{"compound": "Pt2GeSi", "space_group": "Pmn2_1, #31", "method": "GGA-PBE", "formation enthalpy [eV per atom]": -0.55}